With ωB97M-V//ωB97X-D3(BJ), we obtain for the reaction WO2I⁺(g) → WO2(g) + I⁺(g) (remark: not checked against measurements; includes a large, rough spin-orbit shift; spin-contaminated) a dissociation energy at 0 K of 4.43 eV.
With scalar-relativistic r²SCAN, we obtain for the Cs–Au pair (neutral atoms, isolated) (lowest unrestricted SCF solution located) a difference between the numbers of majority- and minority-spin electrons at 0.9 Å of 0.00, a difference between the numbers of majority- and minority-spin electrons at 1 Å of 0.00, a difference between the numbers of majority- and minority-spin electrons at 1.1 Å of 0.00, a difference between the numbers of majority- and minority-spin electrons at 1.2 Å of 0.00, a difference between the numbers of majority- and minority-spin electrons at 1.3 Å of 0.00 and a difference between the numbers of majority- and minority-spin electrons at 1.4 Å of 0.00.
With DFT-r2SCAN, we obtain for the Au_Ga defect in hexagonal gallium nitride (q = +1, 3 unpaired spins) an Au–N distance to the 4 nearest N neighbors of 2.13 Å and an Au–N stretching force constant for the 4 nearest N neighbors of 4.6 eV/Å².
Calculations on the gas-phase reaction Ga(acac) + H2O → Ga(OH) + Hacac (acac: acetylacetonato) with transition-state theory on r²SCAN-D4//ωB97M-V (remark: not checked against measurements; the saddle lies below the separated products; the barrier from the reactants' complex may be much higher) yield a log10 of the rate per molecule in s⁻¹ at a co-reactant partial pressure of 100 Pa and 200 °C of 2.3, a log10 of the rate per molecule in s⁻¹ at a co-reactant partial pressure of 100 Pa and 300 °C of 2.4 and a log10 of the rate per molecule in s⁻¹ at a co-reactant partial pressure of 100 Pa and 400 °C of 2.4.